According to HISS + one-dimensional multiphonon theory with HSE06 coupling, the (Fᵢ–Cᵢ) defect complex in silicon (Si) (total magnetic moment 1 μB for q = 0 and 0 μB for q = -1) (remark: other routes probably dominate; such values missed their lab check badly, and real capture can be far faster) has an electron trapping cross-section at 300 K, direct multiphonon mechanism, trap charge 0 before capture of 2.5e-16 cm².